Calculations on HgSiSe [P3m1] with WC yield a N(E) within ~0.2 eV of EF of 0.302 states/eV per atom and an average Fermi velocity of 8.020 10⁵ m/s.
Calculations on C₁₀H₂₄P₂O₄ [C2/m, No. 12] (+1% uniaxial strain along [001]) with HSE06+D3(BJ) yield a computed minimum direct energy gap of 5.058 eV.